Computed values

We ran RPBE on P at the Σ5 (210)[001] symmetric tilt grain boundary in fcc Cu (one solute atom per 0.86 nm²) (remark: the same calculation in r2SCAN missed its lab check) and found that its segregation energy at the most stable site, relative to a substitutional site in bulk Cu (negative = favorable segregation) is -0.79 eV.